## clean platinum (111) surface, ordered monolayer of the phosphonic acid C8H19O3P (R-PO(OH)2 → RPO3* + H2, R = octyl), surface density 3.75 molecules per nm², 1 in each cell
BEEF-vdW on rev-vdW-DF2 geometries results
remark: this kind of calculation missed its lab check; such changes were mostly too negative
change in work function on coating: -1.21 eV

## bare tetragonal SrTiO3(001), SrO-ended, ordered monolayer of the phosphonic acid C18H39O3P (R-PO(OH)2 → RPO3H* + H*, R = octadecyl, H* on a surface anion), 4.95 molecules per nm², 3 per cell
rev-vdW-DF2 results
remark: this kind of calculation missed its lab check; such changes were mostly too negative
change in work function on coating (the step in the vacuum level, with no band bending): 1.82 eV